{"formula": "Sr2In12Ga", "sg": "P4/nbm", "xc": "r2SCAN meta-GGA", "average partial charge on strontium by Bader partitioning [e]": 1.40, "average partial charge on indium by Bader partitioning [e]": -0.20, "average partial charge on gallium by Bader partitioning [e]": -0.36}